Computed values

## TiTa2Nb3 (space group P4/mmm)
HSE06 results
mean atomic volume: 17.8 A^3/atom

## Sc2ZrN3 (space group Immm)
HSE12s results
mean atomic volume: 11.4 A^3/atom

## Ca2IrAgC (space group P4/mmm)
HSEsol results
mean atomic volume: 19.8 A^3/atom

## PdPtCl6 (space group R-3)
r2SCAN+rVV10+SOC results
mean atomic volume: 21.0 A^3/atom

## SrAgIn (space group C2/m)
r2SCAN+SOC results
mean atomic volume: 27.6 A^3/atom

## Zr3Ir6FeCo2 (space group C2/m)
PET-OMat-S (machine-learned potential) results
remark: not the ground state
mean atomic volume: 14.9 A^3/atom

## AuSb (space group P21/m)
rev-vdW-DF2 results
mean atomic volume: 22.6 A^3/atom

## ZrNiCuAl (space group P-3m1)
LDA results
mean atomic volume: 14.3 A^3/atom